DFT results

| crystal | symmetry | method | formation energy [eV/atom] |
|---|---|---|---|
| barium aluminum gallium silicide BaAlGa2Si | I4mm, tetragonal | TM | -0.37 |